DFT results

At the RPBE//rev-vdW-DF2 level, SiF2N(CH3)2(ads) on CoSi2(111) with Si termination (remark: the same calculation in rev-vdW-DF2 missed its lab check) shows a formation energy (against CH4(g), NH3(g), SiH4(g), HF(g) and H2(g)) of -0.91 eV.